Calculated properties

Crystal & Space group & Method & Result \\
\hline
hexagonal Sr-Cu-Ag-Zn compound Sr6Cu5AgZn6 & P-6, no. 174 & WC & DOS near EF (about ±0.4 eV) 0.580 states/eV per atom \\
monoclinic Ta4Pt4Si3Ge & Cm, no. 8 & r2SCAN+SOC & DOS near EF (about ±0.4 eV) 0.313 states/eV per atom; E_mix (ref. TaPtGe and TaPtSi, both P21/m) 5.574 meV/atom \\